formula, symmetry, method, mean distance from the Pb site to its 3 nearest neighbours [Å]
RbCsPb2As2, C2/m, DFT-r2SCAN, 2.834
barium lead sulfide BaPbS2, #6, DFT-r2SCAN, 2.814